First-principles data

Crystal, Case, Theory, Remark, Result
the aqueous cleavage of the Si-Br bond of SiH(SiH3)2-Br (a cluster model of silicon after a halogen's etch) by acid hydrolysis with H3O⁺, "3 further explicit waters, etchant at 1 mol/L, associative path", r²SCAN-D4/SMD//B3LYP-D4, "this method missed its lab check; probably too high, as the hydronium must stay beside the bond", ΔG‡ at 25 °C (maximum rise in G from the reactants or any prior minimum) 55.9 kJ/mol; base-10 logarithm of the per-bond Eyring rate in s⁻¹ at 25 °C and an etchant concentration of 1 mol L⁻¹ 3.0
"aqueous cleavage of the In-O bond of In(OH)2(H2O)-OZn(OH)(H2O)2 (a cluster model of an oxide of In, Ga, Zn or Sn, such as IGZO or ITO) by H3PO4", "microsolvated by 3 additional H2O, etchant at 1 M, associative route (new group binds the metal first), not the lowest identified", ωB97M-V/SMD//B3LYP-D4, "this method missed its lab check; the vibrations don't confirm a saddle; the metal has fewer neighbors than in many solids, so may react far more easily than its film; the metal may hold too few waters; ωB97M-V's barriers on metals are below measured ones; forms with a further bridge, which can be much lower, were left out", ΔG‡ at 25 °C (maximum rise in G from the reactants or any prior minimum) 27.4 kJ/mol
aqueous cleavage of the Si-B bond of SiH2(OH)-BH3⁻ (a cluster model of boron-doped silicon) by F⁻, "direct reaction in 1 M etchant without forming an adduct, 3 extra explicit solvent waters", DLPNO-CCSD(T)/CBS//B3LYP-D4 plus ωB97M-V/SMD solvation, this method missed its lab check; continuum solvation is poor at so high a charge, ΔG‡ at 25 °C (maximum rise in G from the reactants or any prior minimum) 161.7 kJ/mol; base-10 logarithm of the per-bond Eyring rate in s⁻¹ at 25 °C and an etchant concentration of 1 mol L⁻¹ -15.5
the aqueous cleavage of the Si-Si bond of Si(SiH3)F2-SiH3 (a cluster model of silicon) by HF, "3 further explicit waters, etchant at 1 mol/L, associative path", LC-ωPBE-D3(BJ)/SMD//B3LYP-D4, this method missed its lab check, ΔG‡ at 25 °C (maximum rise in G from the reactants or any prior minimum) 87.9 kJ/mol; base-10 logarithm of the per-bond Eyring rate in s⁻¹ at 25 °C and an etchant concentration of 1 mol L⁻¹ -2.6